Calculations on SrCaIn2Sn8 (C2/m) with r²SCAN yield a volume of 28.8 Å³/atom.
With PBEsol, we obtain for OsGaTl (I4mm) a volume of 17.3 Å³/atom.